First-principles data

[WC] ordered In0.5GaAl0.5O3 [Cm] (remark: doubtful: it includes the strain energy of another functional's geometry): energy relative to the composition-weighted average of Ga3AlO6 and In3AlO6 in their Cm forms = 6.032 meV atom⁻¹